Simulation summary

When a silicon–vacancy defect pair (Si_As–Vac_As) in GaAs (charge -1, spin 1/2, about C1 symmetry, nucleus: As with 4 Ga at 2.45 to 2.49 Å, 2.49 Å from the atom with the most spin) is calculated with DFT-HSE06 (remark: this charge is never the stable one; the isotropic part lacks core polarization; in a test radical the isotropic part was over 25% off the all-electron value), the ⁷⁵As principal hyperfine coupling constant of smallest magnitude is 108 MHz, the ⁷⁵As A-tensor principal value (second largest in magnitude) is 113 MHz and the arsenic-75 hyperfine tensor eigenvalue with the largest absolute value is 161 MHz.